1. FeCo<sub>2</sub>Ge<sub>4</sub> (C2/m): r2SCAN maximum local magnetic moment 0.71 μ_B, μ<sub>0M</sub> 0.00 T, energy change from FM to the most stable non-FM ordering -18 meV per magnetic atom
2. Li<sub>2</sub>CoO<sub>3</sub> (C2/m): r2SCANh maximum local magnetic moment 0.85 μ_B, μ<sub>0M</sub> 0.00 T, energy change from FM to the most stable non-FM ordering -3 meV per magnetic atom
3. RuTaO<sub>5</sub> (Cc): r2SCAN maximum local magnetic moment 1.11 μ_B, μ<sub>0M</sub> 0.00 T
4. Fe(NO<sub>3</sub>)<sub>2</sub> (C2/c): r2SCAN+U+rVV10 maximum local magnetic moment 3.47 μ_B, μ<sub>0M</sub> 0.00 T, energy change from FM to the most stable non-FM ordering -4 meV per magnetic atom
5. EuAg<sub>7</sub>Mn<sub>7</sub>InF<sub>48</sub> (P1): r2SCAN+U (remark: the magnetic order is undecided) maximum local magnetic moment 5.80 μ_B, μ<sub>0M</sub> 0.28 T, energy change from FM to the most stable non-FM ordering -15.2 meV per magnetic atom
6. Mn(AsF<sub>6</sub>)<sub>2</sub> (P2<sub>1</sub>): r2SCAN+U+rVV10 (remark: the magnetic order is undecided) maximum local magnetic moment 4.29 μ_B, μ<sub>0M</sub> 0.32 T, energy change from FM to the most stable non-FM ordering -1 meV per magnetic atom
7. double perovskite LiBa<sub>2</sub>OsO<sub>6</sub>: r2SCAN+U maximum local magnetic moment 0.46 μ_B, μ<sub>0M</sub> 0.09 T, energy change from FM to the most stable non-FM ordering 5 meV per magnetic atom
8. Zr3Co11Cd2B2 (R-3m): r2SCAN maximum local magnetic moment 1.74 μ_B, μ<sub>0M</sub> 0.00 T, abs(P(E<sub>F</sub>)) 0.00 %, energy change from FM to the most stable non-FM ordering -26 meV per magnetic atom
9. VSiO(PO<sub>4</sub>)<sub>2</sub> (P-1): r2SCAN+U (remark: the magnetic order is undecided) maximum local magnetic moment 0.71 μ_B, μ<sub>0M</sub> 0.00 T, energy change from FM to the most stable non-FM ordering 0.0 meV per magnetic atom
10. NaMn<sub>3</sub>Si<sub>3</sub> (P6<sub>3</sub>/m): r2SCAN (remark: the magnetic order is undecided) maximum local magnetic moment 3.23 μ_B, μ<sub>0M</sub> 1.07 T, abs(P(E<sub>F</sub>)) 14 %, energy change from FM to the most stable non-FM ordering 1 meV per magnetic atom
11. Fe<sub>12</sub>Co<sub>9</sub>Ge<sub>2</sub>C<sub>6</sub> (Fm-3m): PBEsol maximum local magnetic moment 0.96 μ_B, μ<sub>0M</sub> 0.44 T, abs(P(E<sub>F</sub>)) 18 %, energy change from FM to the most stable non-FM ordering 4 meV per magnetic atom
12. Mg<sub>2</sub>FeRu<sub>3</sub>Os<sub>2</sub>Si<sub>8</sub> (P-1): r2SCAN+rVV10 (remark: the magnetic order is undecided) maximum local magnetic moment 0.43 μ_B, μ<sub>0M</sub> 0.00 T, energy change from FM to the most stable non-FM ordering -1 meV per magnetic atom
13. KBaTi<sub>4</sub>Si<sub>8</sub>O<sub>24</sub> (C2/m): r2SCAN (remark: the magnetic order is undecided) maximum local magnetic moment 0.49 μ_B, μ<sub>0M</sub> 0.08 T, abs(P(E<sub>F</sub>)) 100 %, energy change from FM to the most stable non-FM ordering 0.0 meV per magnetic atom
14. ScMg<sub>5</sub> (P3m1): r2SCAN (remark: the magnetic order is undecided) maximum local magnetic moment 0.14 μ_B, μ<sub>0M</sub> 0.02 T, abs(P(E<sub>F</sub>)) 4 %
15. Ni8GaAl (P63/mmc): r2SCAN (remark: the magnetic order is undecided) maximum local magnetic moment 0.84 μ_B, μ<sub>0M</sub> 0.36 T, abs(P(E<sub>F</sub>)) 71 %, energy change from FM to the most stable non-FM ordering 3 meV per magnetic atom
16. VF<sub>4</sub> (P2<sub>1</sub>/c): r2SCAN+U+rVV10 maximum local magnetic moment 0.75 μ_B, μ<sub>0M</sub> 0.00 T, energy change from FM to the most stable non-FM ordering -6 meV per magnetic atom
17. Rb<sub>2</sub>MnSnSe<sub>2</sub>S<sub>2</sub> (P-42<sub>1</sub>m): r2SCAN+rVV10 maximum local magnetic moment 4.27 μ_B, μ<sub>0M</sub> 0.00 T, energy change from FM to the most stable non-FM ordering -11 meV per magnetic atom
18. Hf26C (Im-3m): r2SCAN (remark: the magnetic order is undecided) maximum local magnetic moment 0.06 μ_B, μ<sub>0M</sub> 0.02 T, abs(P(E<sub>F</sub>)) 1 %
19. Sc<sub>5</sub>Ta<sub>3</sub>B<sub>4</sub>C<sub>6</sub> (P3m1): r2SCAN (remark: the magnetic order is undecided) maximum local magnetic moment 0.22 μ_B, μ<sub>0M</sub> 0.02 T, abs(P(E<sub>F</sub>)) 26 %, energy change from FM to the most stable non-FM ordering 0.0 meV per magnetic atom
20. Ba6Mg2Bi (P-62m): r2SCAN+rVV10 (remark: the magnetic order is undecided) maximum local magnetic moment 0.12 μ_B, μ<sub>0M</sub> 0.00 T, abs(P(E<sub>F</sub>)) 0.00 %, energy change from FM to the most stable non-FM ordering -3 meV per magnetic atom
21. Na<sub>3</sub>W<sub>10</sub>Si<sub>16</sub> (I4/mmm): r2SCAN+rVV10 (remark: the magnetic order is undecided) maximum local magnetic moment 0.28 μ_B, μ<sub>0M</sub> 0.03 T, abs(P(E<sub>F</sub>)) 11 %, energy change from FM to the most stable non-FM ordering 0.0 meV per magnetic atom
22. MnAl<sub>3</sub>Cr<sub>4</sub>O<sub>12</sub> (P-1): r2SCAN+U maximum local magnetic moment 3.30 μ_B, μ<sub>0M</sub> 0.00 T, energy change from FM to the most stable non-FM ordering -54 meV per magnetic atom
23. PdGe<sub>7</sub>V<sub>16</sub>O<sub>48</sub> (P-1): r2SCAN+U maximum local magnetic moment 0.77 μ_B, μ<sub>0M</sub> 0.00 T, energy change from FM to the most stable non-FM ordering -2 meV per magnetic atom
24. TiRuB<sub>3</sub> (R-3m): r2SCAN (remark: the magnetic order is undecided) maximum local magnetic moment 0.60 μ_B, μ<sub>0M</sub> 0.00 T, abs(P(E<sub>F</sub>)) 0.00 %, energy change from FM to the most stable non-FM ordering -4 meV per magnetic atom
25. LiAlCr2V2O8 (Imm2): r2SCAN+U maximum local magnetic moment 2.35 μ_B, μ<sub>0M</sub> 0.17 T, energy change from FM to the most stable non-FM ordering -60 meV per magnetic atom
26. CuNi<sub>40</sub>IrTe<sub>32</sub> (Pm): r2SCAN maximum local magnetic moment 0.52 μ_B, μ<sub>0M</sub> 0.00 T, abs(P(E<sub>F</sub>)) 3 %, energy change from FM to the most stable non-FM ordering -5 meV per magnetic atom
27. Ti<sub>3</sub>N<sub>4</sub> (Pm-3m): r2SCAN+rVV10 maximum local magnetic moment 0.28 μ_B, μ<sub>0M</sub> 0.12 T, abs(P(E<sub>F</sub>)) 58 %, energy change from FM to the most stable non-FM ordering 15 meV per magnetic atom
28. FeNiB (P4/mbm): r2SCAN maximum local magnetic moment 2.37 μ_B, μ<sub>0M</sub> 1.17 T, abs(P(E<sub>F</sub>)) 66 %, energy change from FM to the most stable non-FM ordering 15 meV per magnetic atom
29. Ta37Se30 (Pm): r2SCAN+D4 (remark: the magnetic order is undecided) maximum local magnetic moment 0.34 μ_B, μ<sub>0M</sub> 0.01 T, abs(P(E<sub>F</sub>)) 3 %, energy change from FM to the most stable non-FM ordering -3 meV per magnetic atom
30. LaNi2Pt3 (P6/mmm): r2SCAN (remark: the magnetic order is undecided) maximum local magnetic moment 0.40 μ_B, μ<sub>0M</sub> 0.00 T, abs(P(E<sub>F</sub>)) 0.00 %, energy change from FM to the most stable non-FM ordering -2 meV per magnetic atom
31. Co8(IO3)(SO4)7F (Cm): r2SCAN+U maximum local magnetic moment 2.62 μ_B, μ<sub>0M</sub> 0.00 T, energy change from FM to the most stable non-FM ordering -5.7 meV per magnetic atom
32. LaMnSi<sub>3</sub> (I4mm): SCAN maximum local magnetic moment 2.39 μ_B, μ<sub>0M</sub> 0.00 T, abs(P(E<sub>F</sub>)) 0.00 %, energy change from FM to the most stable non-FM ordering -23 meV per magnetic atom